Computed values

Crystal & Space group & Method & Average volume per atom [Å3/atom] \\
\hline
trigonal Cd2MgS3 & P3m1 & SevenNet-0 (machine-learned potential) & 25.2 \\